Computed values

At the HSEsol level, BaCuScSe3 in C2/m shows a volume of 24 Å³/atom. At the r²SCAN+rVV10 level, elpasolite cesium lithium lanthanum bromide shows a density of 4.22 g/cm³, an energy above competing phases of 14 meV/atom and a cohesive energy of 3.74 eV/atom. When Cs2LiLaBr6 (elpasolite, Fm-3m) is measured, the density is 4.2 g/cm³ (single crystal, Ce-doped). According to HSEsol, InIBr2 in C2/m has a computed least direct gap of 3.35 eV, a density of 4.75 g/cm³ and an energy above competing phases of 1 meV/atom. At the DFT-r2SCAN level, half-Heusler LiAlGe shows a density of 3.33 g/cm³, an energy above competing phases of -157 meV/atom and a cohesive energy of 3.37 eV/atom. According to a test of r²SCAN+U's magnetic order (no splitting calculated), VOF (vanadium(III) oxyfluoride) in Pmn21 has a mean altermagnetic splitting in HSE06 of 0.000 eV. At the DFT-r2SCAN level, YFeN2 in P4/nmm shows a largest atomic moment of 2.45 μB, a magnetisation of 0.00 T, a size of the spin polarisation at Fermi level of 0.0 % and a lead of parallel spins over the best other order of -372.7 meV per magnetic atom. According to DFT-r2SCAN, Ba2SrNb2O8 in P21 has a formation energy of -3.2 eV/atom. According to r²SCAN+rVV10, Ag5Ta2Nb3S10 in R3m has a magnetic moment of 0.0 μB/atom. According to DFT-PBE, Ti4H7 in P-43m has a formation energy of -0.5 eV/atom. According to DFT-HSE06, LiAlF4 (lithium aluminum tetrafluoride) in Cccm has a volume of 12 Å³/atom. At the r²SCAN+rVV10 level, Cs2UBr6 (dicesium uranium hexabromide) in I4/mmm shows a volume of 37 Å³/atom. At the DFT-PBE level, monoclinic Cu2SiS3 shows a density of 3.89 g/cm³, an energy above competing phases of 15 meV/atom and a cohesive energy of 3.91 eV/atom. Experimentally, Cu2SiS3 (Cc) has a density of 3.63 g/cm³ (low-temperature). At the DFT-r2SCAN level, NbCo3Pt4 in P4/mmm shows a magnetic moment of 0.7 μB/atom. At the an optimally tuned hybrid (PBE-based) level, Rb2PbThF8 in Pm shows a tuned share of exact exchange at short range of 40.3 % and a spread of the Wannier function that it's tuned on of 1.99 Å². According to DFT-r2SCAN, CrIrSbO6 in P-421m has a density of 7.93 g/cm³, an energy above competing phases of 39 meV/atom and a cohesive energy of 4.94 eV/atom. At the DFT-PBE level, LiBeF3 (lithium trifluoroberyllate) in C2221 shows a computed band gap of 7.9 eV.